Calculated properties

## Ge dangling bond backed by Si_2Ge, with added Cl, in the interface region of SiO₂ on a strain-relaxed Si₀.₅Ge₀.₅(001) substrate, within Si₀.₅Ge₀.₅, 1.4 Å from interface no. 1
HISS results
remark: one site in one model; shallow levels aren't counted; a lower structure may be missing
stable charge across the gap of Si0.5Ge0.5: 0.00 e